Simulation summary

PBE+D3(BJ) predicts that a two-dimensional crystal of 1T-hafnium(IV) selenide (4 layers) has an average electron effective mass of 0.33 m₀.
DFT-PBE gives trigonal InN3ScY in P3m1 an average electron effective mass of 0.46 m₀.
HSE06@PBE gives the (0001) facet of β-trisilicon tetranitride (4.4 Å film) a VBM depth below vacuum of 6.75 eV.
DFT-HSE06 predicts that a two-dimensional crystal of InSbSe3 has a VBM depth below vacuum of 5.66 eV.